First-principles data

Task: estimate the DFT-r2SCAN result for monoclinic CdZn3W4O16 (P2) (+1% (100) biaxial strain) (remark: without LO-TO splitting).
Answer: highest optical phonon frequency at Γ 898 1/cm